DFT results

The reaction Si-H + HBr → Si-Br + H2 of one molecule with one Si-H bond in amorphous Si:H at 10 at.% H concentration (cell composition H₁₂Si₁₀₈) (one 1.49 Å site chosen for a low transition-state energy, attacked Si having nearest neighbours H (1.49 Å) and Si (2.37, 2.42, 2.48 Å), leaving H having 1 Si) was studied in PBE0-D3(BJ) on r2SCAN+rVV10 geometries (remark: not checked against measurements; a learned potential made the glass; some cells of the glass have a lower form), where its energy of the pre-reaction complex relative to the gas-phase molecule and the bare glass equals -0.27 eV.
The reaction Si-N + H2S → Si-SH + H-N of one molecule with one Si-N bond in SiOCN (amorphous, 11 at% H, model formula Si₄₀O₄₀N₁₈C₁₀H₁₄) (one representative reaction site, 1.74 Å bond, target Si linked to 3 O and 1 N, leaving-group N linked to 1 H and 2 Si at 107° and 139° to that bond) was studied in r2SCAN+rVV10 (remark: not checked against measurements; the glass is a bond-switching model), where its energy of the pre-reaction complex relative to the gas-phase molecule and the bare glass equals -0.43 eV.
Within PBE0-D3(BJ) on r2SCAN+rVV10 geometries, the reaction Si-O + HBr → Si-Br + H-O of one molecule with one Si-O bond in FSG dielectric (SiOF) with [F] = 7 at.% (Si₃₆F₈O₆₈) (at one Si–O bond (1.62 Å) chosen for its low-lying transition state, where the attacked Si has 1 F and 3 O neighbors and the leaving O has 2 Si neighbors and a bond angle of 133°) (remark: not checked against measurements; the glass is a bond-switching model) is found to have an energy of the pre-reaction complex relative to the gas-phase molecule and the bare glass of -0.37 eV.
The reaction Al-O + NH3 → Al-NH2 + H-O of one molecule with one Al-O bond in glassy LaAlO₃ (at one 1.78 Å bond picked for a low transition state and for a low product, with the attacked Al bonded to 4 O, and the leaving O to 3 Al and 1 La at angles of 91°, 92° and 175° to the bond) was studied in rev-vdW-DF2 on r2SCAN+rVV10 geometries (remark: not checked against measurements; a learned potential made the glass; the search is unsure in glasses with a metal), where its energy of the pre-reaction complex relative to the gas-phase molecule and the bare glass equals -0.72 eV.